## first intermediate in the aqueous cleavage of the Ti-O bond of Ti(OH)3-OSi(OH)3 (a cluster model of a silicate of Ti) by F⁻, 3 further explicit waters, etchant at 1 mol/L, a path on which the metal first binds the new group; at this point: with the bond whole and a new group other than water on the metal
B3LYP-D4/C-PCM results
angle of the new bond relative to the bond to the leaving group: 180 degrees